Calculated properties

AgRuScY [P4mm, no. 99] / r2SCAN+rVV10 (remark: doubtful) / average electron speed at the Fermi level 4.724 10⁵ m/s
CuRuZn2 [R-3m, no. 166] / HSE / average electron speed at the Fermi level 6.976 10⁵ m/s
Ni3In [I4/mmm] / OFR2 / average electron speed at the Fermi level 1.813 10⁵ m/s
L1₂-ordered AgPd3 / BEEF-vdW (remark: doubtful) / average electron speed at the Fermi level 2.934 10⁵ m/s